Simulation summary

| crystal | symmetry | system | theory | result |
|---|---|---|---|---|
| TaNbO4 | Cmmm | at 12 GPa | TPSS | near-Fermi-level density of states (DOS, window half-width ≈ 0.2 eV) 0.436 states/eV per atom |
| Cu3ISn2N | R3m | in the Ni3ISn2N lattice | DFT-PBEsol | near-Fermi-level density of states (DOS, window half-width ≈ 0.2 eV) 0.524 states/eV per atom |
| sudburyite (palladium antimonide) | - | 1 GPa | DFT-PBE | near-Fermi-level density of states (DOS, window half-width ≈ 0.2 eV) 0.465 states/eV per atom; avg. Fermi velocity v_F 7.909 10⁵ m/s |
| hafnium ditelluride | P-3m1 | 4 GPa | LDA (VWN) | near-Fermi-level density of states (DOS, window half-width ≈ 0.2 eV) 0.328 states/eV per atom; avg. Fermi velocity v_F 6.184 10⁵ m/s |
| SnHfS2Se2 | - | two-dimensional structure, in the HfTiS2Se2 lattice | revPBE | near-Fermi-level density of states (DOS, window half-width ≈ 0.2 eV) 0.170 states/eV per atom |
| ZrCrCN | P4/mmm | - | DFT-PBE | near-Fermi-level density of states (DOS, window half-width ≈ 0.2 eV) 0.450 states/eV per atom; avg. Fermi velocity v_F 4.006 10⁵ m/s; degree of spin polarisation around E_F 43.97 %; largest local spin magnetic moment μ_spin 2.176 Bohr magnetons |
| AlGaNAs | Pmm2 | - | revPBE+D3 | near-Fermi-level density of states (DOS, window half-width ≈ 0.2 eV) 0.158 states/eV per atom; avg. Fermi velocity v_F 4.709 10⁵ m/s |
| tin titanium tantalum oxide (Sn2TiTaO6) | Pmm2 | (001) biaxial strain, ε_∥ = +2%, ε_⊥ = 0 | optB88-vdW | near-Fermi-level density of states (DOS, window half-width ≈ 0.2 eV) 0.406 states/eV per atom; strain energy E_s 10.88 meV atom⁻¹; mean in-plane stress (negative in compression) 6.137 GPa |